compound & system & functional & remark & net growth per cycle (GPC) of W at 200 °C [atoms/nm²] & net growth per cycle (GPC) of W at 300 °C [atoms/nm²] & net growth per cycle (GPC) of W at 400 °C [atoms/nm²] \\
\hline
thermal ALD of tungsten films on W(110) from W(C6H6)2, with NH3 as the second reactant & doses: 10 Pa for 2 s then 100 Pa for 10 s, with 5 s purges & a mean-field microkinetic model on optB88-vdW//rev-vdW-DF2 (worse than guessing on published processes) & this model missed its lab check; the model has no sink for the precursor's carbon, so any that stays limits growth; saturation is unsure, as dense layers rebuild the surface; no growth of W, with solid C favoured; that may be false, as this functional puts deposition too far uphill & 0.00 & 0.00 & 0.00 \\